First-principles data

When polar orthorhombic (Pca21) ZrO2 with Ce on 3.12% of the cation sites (stress-free, one quasi-random Zr31CeO64 cell, lowest unconstrained path found for polarization reversal in 32 formula units) is calculated with HSE06 on r2SCAN+rVV10 geometries, the calculated band gap (at the transition state) is 4.2 eV.
When the gas-phase dissociative ionization e⁻ + MoCl3(NH2) → MoCl2(NH2)⁺ + Cl + 2 e⁻ is calculated with CCSD(T)//ωB97X-D3(BJ) (remark: not checked against measurements), the thermochemical threshold at 0 K is 11.59 eV.